DFT results

NbW3Co8 (P-4m2); DFT-PBEsol; total magnetic moment per atom 0.12 Bohr magnetons per atom
trigonal strontium magnesium silver phosphide Sr3Mg2Ag2P4 (P-3m1); DFT-HSE06; calculated band gap Eg 0.88 eV